DFT results

crystal; space group; case; theory; result
tantalum tungsten rhenium sulfide Ta₂WReS₈; Pmm2; +1% (010) biaxial strain; PBE+D3(BJ); "longest distance from Ta to its first shell of neighbours 2.460 Å; strain normal to the (010) plane -0.260 %"
TaNb₂AsO₁₀; Pm; pressure: 12 GPa; r2SCAN meta-GGA; "longest distance from Ta to its first shell of neighbours 2.170 Å; change in volume -5.847 %"
TiTaSi4; F222; -1.6% uniaxial strain along [100]; DFT (PBE); "longest distance from Ta to its first shell of neighbours 2.833 Å; mean transverse strain 0.260 %"
zirconium tantalum germanide ZrTaGe₂; Pmm2; uniaxially strained by -0.8% along [010]; DFT (PBEsol); "longest distance from Ta to its first shell of neighbours 3.105 Å; mean transverse strain 0.308 %"
tin titanium tantalum oxide Sn₂TiTaO₆; Pmm2; +1% (001) biaxial strain; r2SCAN meta-GGA; "longest distance from Ta to its first shell of neighbours 2.171 Å; strain normal to the (001) plane -1.716 %"
tantalum tungsten nitride TaWN₂; Pmm2; +1% (010) biaxial strain; DFT (PBE); "longest distance from Ta to its first shell of neighbours 2.240 Å; strain normal to the (010) plane -0.613 %"
ZrTaW2Si8; C222; -; DFT (PBEsol); longest distance from Ta to its first shell of neighbours 3.247 Å
Ta-Cu-Al compound TaCuAl; Amm2; pressure: 4 GPa; r2SCAN meta-GGA; "longest distance from Ta to its first shell of neighbours 3.069 Å; change in volume -2.069 %"
Ta-W compound TaW₆; Fmmm; -1% (010) biaxial strain; DFT (PBE); "longest distance from Ta to its first shell of neighbours 2.786 Å; strain normal to the (010) plane 0.864 %"
orthorhombic perovskite NaTaO₃; Pnma; uniaxially strained by -2% along [001]; DFT (PBE); "longest distance from Ta to its first shell of neighbours 2.001 Å; mean transverse strain 0.347 %"
NbTa3Si4; Pmmm; at 10 GPa; r2SCAN meta-GGA; "longest distance from Ta to its first shell of neighbours 3.092 Å; change in volume -5.145 %"
Ta3Ge4Si2; C222; -2% uniaxial strain along [001]; r2SCAN meta-GGA; "longest distance from Ta to its first shell of neighbours 2.920 Å; mean transverse strain 0.390 %"
ordered Zr₀.₅Ti₀.₅TaSi₂; Pmmm; pressure: 3 GPa; DFT (PBEsol); "longest distance from Ta to its first shell of neighbours 3.002 Å; change in volume -1.855 %"
tantalum oxide Ta₂O₅; Pmmn; +1.5% (010) biaxial strain; DFT (PBE); "longest distance from Ta to its first shell of neighbours 2.196 Å; strain normal to the (010) plane -1.220 %"
titanium tantalum niobium nitride TiTaNbN₃; Imm2; +1.2% (010) biaxial strain; r2SCAN meta-GGA; "longest distance from Ta to its first shell of neighbours 2.202 Å; strain normal to the (010) plane -0.556 %"
TaMoPt4Si6; Pm; -0.8% uniaxial strain along [001]; DFT (PBE); "longest distance from Ta to its first shell of neighbours 2.975 Å; mean transverse strain 0.227 %"
Ta2WCN2; Amm2; +1.5% uniaxial strain along [010]; DFT (PBE); "longest distance from Ta to its first shell of neighbours 2.196 Å; mean transverse strain -0.403 %"
tantalum tungsten sulfide TaW₃S₈; Cm; +1% (100) biaxial strain; PBE+D3(BJ); "longest distance from Ta to its first shell of neighbours 2.476 Å; strain normal to the (100) plane -0.387 %"
scandium tantalum boride ScTaB₂; Pmn2₁; -; DFT (PBEsol); longest distance from Ta to its first shell of neighbours 2.618 Å
ordered Ta₀.₂₅Nb₀.₇₅O₂; Pmmm; +1.5% (001) biaxial strain; r2SCAN meta-GGA; "longest distance from Ta to its first shell of neighbours 2.076 Å; strain normal to the (001) plane -0.666 %"
Ta3Mo5; Pmmm; -1.5% biaxial strain in the (010) plane; r2SCAN meta-GGA; "longest distance from Ta to its first shell of neighbours 3.250 Å; strain normal to the (010) plane 1.510 %"
TaNbAsP; Imm2; +0.5% biaxial strain in the (100) plane; DFT (PBE); "longest distance from Ta to its first shell of neighbours 2.637 Å; strain normal to the (100) plane -0.417 %"
TaNbW2C2N2; Pmm2; +3% biaxial strain in the (001) plane; r2SCAN meta-GGA; "longest distance from Ta to its first shell of neighbours 2.269 Å; strain normal to the (001) plane -1.438 %"
ordered Ta₁.₅Nb₁.₅Si₂; Amm2; -1.6% (001) biaxial strain; DFT (PBE); "longest distance from Ta to its first shell of neighbours 2.673 Å; strain normal to the (001) plane 1.232 %"